Calculated properties

compound  system  functional  remark  nuclear quadrupole coupling constant C_Q of ⁶⁷Zn [MHz]  η_Q
glassy InGaZnO4  Zn atom (bonded to 4 O at 1.92 to 2.02 Å), melt-quench model no. 4, without defects  r2SCAN meta-GGA  such values missed their lab check; a learned potential made the glass  18.5  0.34